Q: What does r2SCAN meta-GGA give for Ca2CoCuO4 [Cmmm] (remark: doubtful)?
A: The average distance from Co to its 2 nearest neighbors is 1.908 Å.

Task: estimate the DFT (PBEsol) result for Ca4CoNi3O4 [Fmmm].
Answer: average distance from Co to its 2 nearest neighbors 1.767 Å